Crystal & Symmetry & System & Functional & Remark & Result \\
\hline
Al3Sc & Pm-3m & free-standing 0.71 nm thick (111) film, 3 atomic layers & PBEsol on rescaled r2SCAN geometries & - & N(EF) 0.531 states/(eV atom) \\
titanium & P6₃/mmc, no. 194 & Nᵢ migration & r2SCAN & this method missed its lab check on diffusivities & activation barrier for 3D migration neglecting zero-point vibrational energy 2.51 eV; zero-point-corrected energy barrier to three-dimensional migration 2.47 eV \\
reaction Ru(C2H5)Cp(CO)2* → Ru(C2H4)Cp(CO)2* + H* on Ru(0001) precovered with 10.1 O per nm² & - & lateral cell area: 1.59 nm² & RPBE//rev-vdW-DF2 & any barrier to entering the layer is left out; the top lies below the separated reactants or products & transition-state energy referenced to the vapour-phase reactant 0.87 eV \\
Zr₅Sn₄ & P6₃/mcm, no. 193 & r2SCAN-optimized geometry & HSE06 & - & average carrier speed at the Fermi level 4.53 ×10⁵ m/s \\
reactant complex of the gas-phase abstraction Ru(EtCp)(dmpd) + OH → Ru(CH3C(CH2)CHC(CH2)CH2)(EtCp) + H2O & - & doublet; dmpd: 2,4-dimethylpentadienyl & ωB97X-D3(BJ) & - & C-H internuclear distance for the bond broken in going from reactants to products 1.10 Å; MBO of the C–H bond that breaks in the reaction 0.96; O-H internuclear distance for the bond formed in going from reactants to products 2.65 Å; Mayer bond order for the oxygen–hydrogen bond established in the course of the reaction 0.00 \\
hydroxylated α-Al2O3(0001), with 15.3 bridging OH per nm² & - & ordered monolayer of the silanetriol C6H8O3Si (O-H* + R-Si(OH)3 → O-Si(OH)2R* + H2O, R = phenyl), 5.11 molecules per nm², 2 per cell & rev-vdW-DF2 & this kind of calculation missed its lab check; the silanes aren't cross-linked & z_max(molecules) − z_max(uncoated surface), excluding H atoms 6.5 Å \\
GaN (P63mc) with Ge on 2.08% of the N sites (9.2×10²⁰ cm⁻³) & - & periodic array of neutral dopants, at the undoped r2SCAN lattice, no spin-orbit coupling & r2SCAN & not checked against measurements; the valence band edge is ill-defined & calculated VBM-referenced mean energy of the in-gap impurity band (IB) for majority spin 0.67 eV; calculated lower edge of the majority-spin in-gap impurity band relative to the VBM 0.55 eV; calculated E_top − E_VBM of the majority-spin in-gap impurity band 0.73 eV; filling fraction of the dopant-induced majority-spin band in the gap 100 %; Ge character of the majority-spin in-gap impurity band 28 %; total projected weight on Ge's neighbors of the in-gap impurity states in the majority spin channel 23 % \\
W on Hf's site in free-standing monolayer 1T-HfS2 & - & - & rev-vdW-DF2 & such values missed their lab check & acceptor level (0/-) above Ev 0.91 eV; acceptor level (0/-) below Ec 0.32 eV; (0/-1) transition level referenced to vacuum -5.61 eV \\
a-InGaZnO₄ (cooling rate 3 K/ps) & - & O atom (bonded to 1 In, 1 Ga and 1 Zn at 1.82 to 2.08 Å), non-defective cell, melt-quench realization 8 & r2SCAN with semicore states & such values missed their lab check; a learned potential made the glass & ¹⁷O QCC (C_Q) 5.58 MHz \\
isolated system of one neutral hydrogen atom and one neutral osmium atom & - & collision treated classically, repulsive wall only, lowest state found, as a function of relative translational energy & scalar-relativistic MP2 & not checked against measurements & MTCS at 100 eV 1.18 Å²; MTCS at 300 eV 0.588 Å² \\
AlN(0001), with NH2 on three in four of the top Al atoms and NH3 on the rest & - & F atom (bonded to Al of the surface; accepting 2 H bonds from N) of reacted HF (split into F (on Al) and H (on N)), coverage 1.00 per nm² & PBEsol ΔSCF on r2SCAN+rVV10 geometries & its lab check passed, but had no case like this; the slab has an unscreened polarization field; the slab's own field lowers the top's lines by roughly 0.55 eV against the substrate's; other products may be lower & F 1s binding energy (referenced to the vacuum level of the adsorbate-free surface, calibrated to one measured line) 688.91 eV \\
dipolar dissociation (DD) channel e⁻ + V(O)H → O⁻ + [VH]⁺ + e⁻ (gas phase) & - & - & B2GP-PLYP-D3(BJ)//ωB97X-D3(BJ) & not checked against measurements & 0 K thermochemical threshold energy 12.06 eV \\
bare Cu(111) & - & reaction Mo(cht)(CO)3 → C10H7MoO3* + H* (by C-H scission; Mo(cht)(CO)3 = tricarbonyl(cycloheptatriene)molybdenum), 0.88 nm² cell, gas at 10 Pa & transition-state theory on r2SCAN+rVV10 & this method missed its lab check on sticking probabilities; crowded by its periodic images; the adsorbed molecule has a nearly broken bond & Arrhenius activation energy of the reaction from the adsorbed state at 250 °C 0.53 eV; log10 of the pre-exponential factor for the reaction from the adsorbed state in s⁻¹ at 250 °C 13.4; log10 k_fwd (k_fwd in s⁻¹, adsorbed reactant) at 250 °C 8.2 \\
amorphous In-Ga-Zn oxide (In:Ga:Zn = 1:1:2) & - & O atom (bonded to 2 In and 2 Zn; 3.85 Å from the defect) at an O vacancy holding two H (charge 0; as two H on metals; the missing O was bonded to 1 In and 3 Zn; nearest metals Zn at 1.8 Å, In at 2.1 Å, Zn at 2.1 Å, Zn at 2.6 Å and Zn at 3.5 Å) & r2SCAN & such values missed their lab check; a learned potential made the glass & ¹⁷O QCC (C_Q) -2.11 MHz; EFG asymmetry parameter η 0.65 \\
intermediate in the gas-phase exchange of ligands between NiCl₂ and Al(CH₃)₃ to give Ni(CH₃)Cl and Al(CH₃)₂Cl & - & total spin 1, having the pre-existing bonds as well as the new ones & ωB97X-D3(BJ) (ωB97X-V for some structures) & - & entropy change from the isolated reactants at 298 K and 1 bar -160.6 J/(mol K) \\
a-In-Ga-O (cation ratio In:Ga = 1:1) & - & Ga atom (neighbours O at 1.82, 1.86, 1.92 and 1.93 Å; nearest metal Ga at 2.93 Å; 1.76 Å from the defect) at an O vacancy (charge +1; the missing O was bonded to 3 Ga; nearest metals Ga at 1.8 Å, Ga at 2.0 Å, Ga at 2.5 Å, In at 3.4 Å and Ga at 3.9 Å) & r2SCAN & not checked against measurements; a learned potential made the glass; it may ionize in a larger cell; this method's Ga and In couplings were 30 to 70% too small in two measured radicals; the isotropic part lacks core polarization; this form is never the stable one in HSE06 & ⁶⁹Ga isotropic hyperfine coupling constant 89.0 MHz; smallest-magnitude principal value of the ⁶⁹Ga hyperfine tensor 83.0 MHz; principal ⁶⁹Ga HFCC (middle in magnitude) 84.0 MHz; principal ⁶⁹Ga HFCC (largest in magnitude) 101 MHz \\